First-principles data

Compound; Case; Theory; Remark; Result
SiO2 layer on the 4H-SiC(1-100) surface; "O atom (bonded to 2 Si at 1.64 Å with an angle of 137°; 3.6 Å from the defect's centre; 4.7 Å into the amorphous SiO2 from the other interface) at interstitial C (charge 0; 5.7 Å into the amorphous SiO2 from the interface) in a stack"; r²SCAN ΔSCF on HSE06 geometries; "atoms' shifts narrowly missed their lab check; one small model of the interface"; EB(O 1s, with defect) − EB(O 1s, same atom without defect) -0.15 eV
amorphous oxide of In and Ga in the atomic ratio 1:5; "O atom (neighbours Ga at 1.78 Å (which has 4 O), Ga at 1.86 Å (5 O); 2.41 Å from the defect) at an O vacancy (charge +2; the missing O was bonded to 3 Ga; nearest metals Ga at 1.9 Å, Ga at 2.2 Å, Ga at 2.8 Å, Ga at 3.0 Å and Ga at 3.3 Å)"; r²SCAN ΔSCF; "not checked against measurements; a learned potential made the glass; includes a lasting rearrangement of the glass; without the cell's charged background, about 0.2 eV higher per unit of positive charge"; XPS chemical shift ΔEb of the O 1s level relative to its mean in the defect-free film -1.08 eV
amorphous ZrO2 on an amorphous Al2O3 substrate; "O atom (bonded to 1 Al at 1.76 Å and 2 Zr at 2.00 to 2.39 Å; 2.1 Å from the defect's centre; 0.4 Å into the amorphous ZrO2 from the interface) at an O vacancy (charge +1; spin moment 1 μB; 0.5 Å into the amorphous Al2O3 from the interface) in a stack"; PBEsol ΔSCF on HSE06 geometries; "atoms' shifts narrowly missed their lab check; one small model of the interface; the mean of any spin-split line"; EB(O 1s, with defect) − EB(O 1s, same atom without defect) 0.24 eV
hydroxylated (-111) surface of monoclinic ZrO2 with 4.5 bridging OH groups per nm²; O atom (bonded to C, and to Zr of the surface) of intact adsorbed EtCOOH, adsorbate coverage of 0.75 per nm²; HSE06 ΔSCF on r²SCAN+rVV10 geometries; "not checked against measurements; at best metastable, as a reacted form is lower; a bond of the surface opens"; O 1s chemical shift referenced to O bonded to C in gas-phase EtCOOH -1.31 eV
hexagonal La2O3(0001) hydroxylated to 10.0 OH groups/nm²; "surface O atom (bonded to H and 2 La; 0.1 Å above the adsorbate-free surface's top heavy atom) beside reacted HCOOH (split into CHO2 (on La) and H (on O)), adsorbate coverage of 0.83 per nm²"; HSE06 ΔSCF on r²SCAN+rVV10 geometries; "its lab check passed, but had no case like this; one of several forms of this termination; the surface is metastable, as it has a lower form; the substrate's O line converged slowly; other products may be lower; a little less sure, as it converged slowly"; ΔBE(O 1s) vs. the substrate peak 2.01 eV
amorphous Al2O3 on an amorphous InGaZn4O7 substrate; "O atom (bonded to 3 Al at 1.82 to 1.96 Å; 4.5 Å from the defect's centre; 5.3 Å into the amorphous Al2O3 from the interface) at an O vacancy (charge 0; 5.1 Å into the amorphous Al2O3 from the interface) in a stack"; HSE06 ΔSCF; "atoms' shifts narrowly missed their lab check; one small model of the interface"; O 1s core-electron binding energy shift (ΔCEBE), zeroed at the interior average of the amorphous Al2O3 film without the defect -0.04 eV
amorphous HfO2 on an amorphous In3GaZn2O8 substrate; "O atom (bonded to 3 Hf at 2.12 to 2.34 Å; 3.5 Å from the defect's centre; 2.1 Å into the amorphous HfO2 from the interface) at an O vacancy (charge +2; 4.4 Å into the amorphous HfO2 from the interface) in a stack"; HSE06 ΔSCF; "atoms' shifts narrowly missed their lab check; one small model of the interface; includes a wider rearrangement of the stack; atoms move off their sites; the defect has rebonded away from its first site"; O 1s core-electron binding energy shift (ΔCEBE), zeroed at the interior average of the amorphous HfO2 film without the defect 0.33 eV
amorphous HfO2 with 6.7 OH per nm²; "O atom (bonded to H and Si, and to Hf of the surface; donating an H bond to O) of intact adsorbed SiMe3(OH), coverage 0.84 per nm²"; r²SCAN ΔSCF on r²SCAN+rVV10 geometries; "not checked against measurements; one small patch, and a learned potential made the glass"; "core-level O 1s binding-energy shift (relative to O bonded to H and Si in gaseous SiMe3(OH)) -1.24 eV; initial-state part of the O 1s shift (relative to O bonded to H and Si in gaseous SiMe3(OH)) 0.50 eV; final-state (screening) part of the O 1s shift (relative to O bonded to H and Si in gaseous SiMe3(OH)) -1.74 eV"
a-InGaZnO4 (low density, 5.53 g/cc); "O atom (neighbours Zn at 1.94 Å (which has 4 O), Zn at 2.13 Å (4 O), In at 2.14 Å (6 O), In at 2.22 Å (3 O); 2.91 Å from the defect) at an O vacancy with one H 2.6 Å away (charge -1; as H on metal; the missing O was bonded to 2 In and 1 Zn; the metals nearest to the vacant site are In at 1.5 Å, In at 1.9 Å, Zn at 3.3 Å, Zn at 3.4 Å and Zn at 3.5 Å)"; r²SCAN ΔSCF; "not checked against measurements; a learned potential made the glass; the structure isn't a minimum in HSE06; metals trap two of the electrons, and in HSE06 such forms are almost never as stable as charge +1; without the cell's charged background, about 0.2 eV higher per unit of positive charge"; XPS chemical shift ΔEb of the O 1s level relative to its mean in the defect-free film -0.05 eV
amorphous oxide of Ga and Zn in the atomic ratio 2:1; O atom (neighbours Ga at 1.86 Å (which has 4 O), Ga at 1.87 Å (4 O), Ga at 1.88 Å (4 O)), quenched structure 8, no defects; LAK ΔSCF on r²SCAN geometries; "not checked against measurements; a learned potential made the glass"; XPS chemical shift ΔEb of the O 1s level relative to its mean in the defect-free film 0.75 eV
In-Ga-Zn oxide (amorphous, 2:1:2 metal atomic ratio); O atom (neighbours Ga at 1.86 Å (which has 5 O), Zn at 2.01 Å (4 O), In at 2.08 Å (5 O)), quenched structure 5, no defects; r²SCAN ΔSCF; "not checked against measurements; a learned potential made the glass"; XPS chemical shift ΔEb of the O 1s level relative to its mean in the defect-free film -0.17 eV
amorphous ZrO2 on an amorphous SiO2 substrate; "O atom (bonded to 1 H at 0.97 Å and 3 Zr at 2.16 to 2.37 Å; bonded to the added H; 4.5 Å into the amorphous ZrO2 from the interface) at interstitial H (charge +1; 4.6 Å into the amorphous ZrO2 from the interface) in a stack"; r²SCAN ΔSCF on HSE06 geometries; "atoms' shifts narrowly missed their lab check; one small model of the interface"; O 1s core-electron binding energy shift (ΔCEBE), zeroed at the interior average of the amorphous ZrO2 film without the defect 1.92 eV
amorphous SiO2 on amorphous InGaZnO4 (model 2); "O atom (bonded to 2 Zn at 1.88 Å and 1 In at 2.09 Å; 2.9 Å from the defect's centre; 1.2 Å into the amorphous InGaZnO4 from the interface) at an O vacancy with added H (charge +1; 0.1 Å into the amorphous SiO2 from the interface) in a stack"; r²SCAN ΔSCF on HSE06 geometries; "atoms' shifts narrowly missed their lab check; one small model of the interface; includes a wider rearrangement of the stack"; EB(O 1s, with defect) − EB(O 1s, same atom without defect) 0.26 eV
amorphous HfO2 on an amorphous In2O3 substrate; "O atom (bonded to 1 H at 0.97 Å and 3 In at 2.11 to 2.35 Å; bonded to the added H; 2.3 Å into the amorphous In2O3 from the interface) at an O vacancy with added NH (charge +5; spin moment 1 μB; 1.3 Å into the amorphous In2O3 from the interface) in a stack"; PBEsol ΔSCF on HSE06 geometries; "atoms' shifts narrowly missed their lab check; one small model of the interface; the mean of any spin-split line; includes a wider rearrangement of the stack; atoms move off their sites; the passivant doesn't stay bonded at the defect"; EB(O 1s, with defect) − EB(O 1s, same atom without defect) 2.19 eV
non-crystalline In2O3; "O atom (neighbours In at 2.08 Å (which has 5 O), In at 2.13 Å (5 O), In at 2.15 Å (6 O), In at 2.46 Å (6 O); 3.92 Å from the defect) at interstitial H (charge -1; as H on metal; nearest metals In at 2.1 Å, In at 2.2 Å, In at 2.4 Å, In at 2.5 Å and In at 3.2 Å)"; r²SCAN ΔSCF; "not checked against measurements; a learned potential made the glass; usually not the lowest form at this charge; includes a lasting rearrangement of the glass; without the cell's charged background, about 0.2 eV higher per unit of positive charge"; XPS chemical shift ΔEb of the O 1s level relative to its mean in the defect-free film -0.21 eV
p(2×2) asymmetric-dimer reconstruction of clean Ge(100); O atom (bonded to 2 O) of intact adsorbed O3, adsorbate coverage of 0.78 per nm²; HSE06 ΔSCF on r²SCAN+rVV10 geometries; "not checked against measurements; at best metastable, as a reacted form is lower; less sure, as electrons probably drifted into a level that the hole pulls down"; O 1s core-level shift relative to O bonded to 2 O in gas-phase O3 -9.51 eV
In-Ga-Zn oxide (amorphous, 3:1:1 metal atomic ratio); "O atom (neighbours Zn at 1.86 Å (which has 3 O), Zn at 1.93 Å (4 O), Zn at 1.94 Å (4 O); 3.38 Å from the defect) at an O vacancy with one H 3.9 Å away (charge -1; as H on metal; the missing O was bonded to 2 In and 1 Zn; the metals nearest to the vacant site are Ga at 1.1 Å, Zn at 1.8 Å, Zn at 2.0 Å, In at 3.3 Å and Zn at 3.4 Å)"; r²SCAN ΔSCF; "not checked against measurements; a learned potential made the glass; it may ionize in a larger cell; metals trap two of the electrons, and in HSE06 such forms are almost never as stable as charge +1; without the cell's charged background, about 0.2 eV higher per unit of positive charge"; XPS chemical shift ΔEb of the O 1s level relative to its mean in the defect-free film -0.53 eV
amorphous oxide of Ga and Zn in the atomic ratio 5:1; O atom (neighbours Ga at 1.83 Å (which has 4 O), Ga at 1.90 Å (4 O), Zn at 1.95 Å (4 O)), quenched structure 7, no defects; r²SCAN ΔSCF; "not checked against measurements; a learned potential made the glass"; XPS chemical shift ΔEb of the O 1s level relative to its mean in the defect-free film -0.18 eV
In-Ga-Zn oxide (amorphous, 2:3:1 metal atomic ratio); "O atom (of a hydroxyl; neighbours Zn at 1.88 Å (which has 4 O), In at 2.11 Å (6 O); H at 0.980 Å; 0.98 Å from the defect) at interstitial H (charge -1; as a hydroxyl; nearest metals Zn at 2.3 Å, Ga at 2.5 Å, In at 2.7 Å, In at 3.0 Å and Ga at 3.1 Å)"; LAK ΔSCF on r²SCAN geometries; "a learned potential made the glass; it may ionize in a larger cell; metals trap two of the electrons, and in HSE06 such forms are almost never as stable as charge +1; includes a lasting rearrangement of the glass; without the cell's charged background, about 0.2 eV higher per unit of positive charge"; XPS chemical shift ΔEb of the O 1s level relative to its mean in the defect-free film 0.80 eV
amorphous In-Ga-Zn oxide (In:Ga:Zn = 3:2:1); "O atom (neighbours Ga at 1.91 Å (which has 3 O), In at 2.20 Å (6 O), In at 2.25 Å (6 O), In at 2.27 Å (6 O); 2.53 Å from the defect) at an O vacancy with one H 2.0 Å away (charge -1; as H on metal; the missing O was bonded to 3 In and 1 Ga; the metals nearest to the vacant site are Ga at 1.8 Å, In at 1.8 Å, In at 2.2 Å, In at 2.4 Å and Ga at 3.8 Å)"; LAK ΔSCF on r²SCAN geometries; "not checked against measurements; a learned potential made the glass; it may ionize in a larger cell; metals trap two of the electrons, and in HSE06 such forms are almost never as stable as charge +1; without the cell's charged background, about 0.2 eV higher per unit of positive charge"; XPS chemical shift ΔEb of the O 1s level relative to its mean in the defect-free film -0.14 eV
amorphous Al2O3 on an amorphous SiO2 substrate; "O atom (bonded to 3 Al at 1.77 to 1.85 Å; 2.0 Å from the defect's centre; 1.6 Å into the amorphous Al2O3 from the interface) at an O vacancy with added 2 H (charge +2; 3.0 Å into the amorphous Al2O3 from the interface) in a stack"; r²SCAN ΔSCF on HSE06 geometries; "atoms' shifts narrowly missed their lab check; one small model of the interface"; O 1s core-electron binding energy shift (ΔCEBE), zeroed at the interior average of the amorphous Al2O3 film without the defect 1.66 eV
amorphous oxide of Ga and Zn in the atomic ratio 1:2; "O atom (of a hydroxyl; neighbours Ga at 1.84 Å (which has 4 O), Ga at 1.88 Å (4 O); H at 0.996 Å; 1.0 Å from the defect) at interstitial H (charge -1; as a hydroxyl; nearest metals Ga at 2.4 Å, Ga at 2.5 Å, Zn at 2.8 Å, Ga at 2.8 Å and Zn at 3.3 Å)"; r²SCAN ΔSCF; "a learned potential made the glass; it may ionize in a larger cell; metals trap two of the electrons, and in HSE06 such forms are almost never as stable as charge +1; includes a lasting rearrangement of the glass; without the cell's charged background, about 0.2 eV higher per unit of positive charge"; XPS chemical shift ΔEb of the O 1s level relative to its mean in the defect-free film 1.87 eV
hydroxylated α-cristobalite SiO2(101) (single silanols, 4.9 OH/nm²); "O atom (in C6H13O3V; bonded to C and V; accepting an H bond from O) of the adsorbed product of the step O-VO(OiPr)2* + H → O-VO(OiPr)(OCMe2)* + H2 (earlier: VO(OiPr)3 binds at O-H and loses OiPr as iPrOH), adsorbate coverage of 0.61 per nm²"; PBEsol ΔSCF on r²SCAN+rVV10 geometries; "not checked against measurements; the product may have lower forms"; core-level O 1s binding-energy shift (relative to O bonded to C and V in gaseous VO(OiPr)3) -0.51 eV
non-crystalline Ga2O3; "O atom (neighbours Ga at 1.84 Å (which has 4 O), Ga at 1.89 Å (5 O), Ga at 1.97 Å (5 O); H at 2.25 Å; 2.24 Å from the defect) at interstitial H (charge -1; as H on metal; nearest metals Ga at 1.5 Å, Ga at 2.4 Å, Ga at 3.1 Å, Ga at 3.2 Å and Ga at 3.3 Å)"; HSE06 ΔSCF on r²SCAN geometries; "not checked against measurements; a learned potential made the glass; usually not the lowest form at this charge; without the cell's charged background, about 0.2 eV higher per unit of positive charge"; XPS chemical shift ΔEb of the O 1s level relative to its mean in the defect-free film -0.61 eV